LAK + Landauer transport gives the Σ11 (332)[1-10] symmetric tilt grain boundary in CsCl-type RuAl (remark: the same calculation in r2SCAN missed its lab check on pure metals' clean boundaries) an areal resistance of 1.40 fΩ m², a mean electron reflection probability of 66.0 % and a G/A (Landauer) of 0.4705 ×10¹⁵ S/m². LAK + Landauer transport predicts that the asymmetric 40.5° grain boundary (5 -14 3)/(-5 -13 6) (Σ23) in CsCl-type ScAl (remark: the same calculation in r2SCAN missed its lab check on pure metals' clean boundaries; may depend on the cell's size) has an areal resistance of 4.57 fΩ m², a mean electron reflection probability of 63.2 % and a G/A (Landauer) of 0.1382 ×10¹⁵ S/m².